DFT results

Q: What does r2SCAN+rVV10 give for the band of the O-H stretch of weakly hydrogen-bonded OH bonded to Si (one mode per cell) at the reacting site before the step O-H* + SiH2I2 → O-SiH2I* + HI on OH-terminated α-cristobalite SiO2(101) with 4.9 single Si-OH groups per nm² (1.6 nm² cell) (remark: such values missed their lab check in r2SCAN+rVV10; rough for a hydrogen-bonded group)?
A: The anharmonic frequency (Morse estimate) is 3500 cm^-1.

Task: estimate the r2SCAN+rVV10 result for the band of the N-H stretch of weakly hydrogen-bonded NH bonded to two Si (one mode per cell) at the reacting site after the step N-MoF5* + N2H4 → N-MoF4(NHNH2)* + HF (earlier: MoF6 binds at N-H and loses F as HF; one surface proton had also moved) on (0001) face of beta-Si3N4 carrying 6.0 NH2 sites and 6.0 NH sites per nm² (1.5 nm² cell) (remark: such values missed their lab check in r2SCAN+rVV10; the product may have lower forms; rough for a hydrogen-bonded group).
Answer: anharmonic frequency (Morse estimate) 3288 cm^-1